Computed values

According to ωB97M-V/SMD//B3LYP-D4 with no outer waters, aqueous [Co(NH2OH)(H2O)5]²⁺ (octahedral, quartet, ligand bound by 1 O on N, protonated at amine N; ligand, in any protonation state: hydroxylamine) has a Wiberg bond order from Co to the ligand's O on N of 0.27, a minimum cobalt–water Wiberg bond index of 0.14 and a max Wiberg BO for Co–aqua bonds of 0.15.